compound  space group  method  remark  result
KCd$_{2}$InTeSe$_{3}$  Cm, #8  DFT (PBEsol)  -  directional harmonic mean hole mass ⟨1/m$_{h}$*⟩⁻¹ 0.286 m_0; G$_{VRH}$ 8.14 GPa; VRH Young's modulus 21.46 GPa; highest zone-center phonon frequency of the computed cell 203.9 cm-1; Poisson's ratio (Voigt–Reuss–Hill average) 0.318; longitudinal acoustic velocity (polycrystalline average) 2.489 km/s
Cs$_{2}$Ag$_{2}$HfSe$_{3}$S  P1, #1  HSE06 hybrid DFT  -  ΔH$_{f}$ -1.15 eV atom⁻¹
Sc$_{3}$ZrO  Pm$\bar{3}$m, #221  rSCAN  -  ΔH$_{f}$ -1.20 eV atom⁻¹
SrPbN$_{2}$  I$\bar{4}$2d, #122  DFT (PBEsol)  doubtful: the cell is unstable against strain in DFT  second-order elastic constant C$_{11}$ 192.5 GPa; second-order elastic constant C$_{12}$ 63.05 GPa; second-order elastic constant C$_{13}$ 57.49 GPa; second-order elastic constant C$_{33}$ 58.33 GPa; second-order elastic constant C$_{44}$ 34.45 GPa
MoAu$_{5}$  C2/m, #12  DFT-LDA  -  total magnetic moment per atom 0.07 μ_B/atom
HfTiOS  P$\bar{3}$m1, #164  DFT (PBEsol)  -  lowest q = 0 optical phonon frequency ν$_{opt}$ (minus sign if imaginary) 70.64 cm-1
GeGa$_{2}$O$_{4}$  Ama2, #40  DFT-LDA  -  calculated direct gap E$_{g}$,dir 3.346 eV
Sn$_{2}$GeSiO$_{8}$  Cmm2, #35  HSE06 hybrid DFT  -  calculated direct gap E$_{g}$,dir 3.501 eV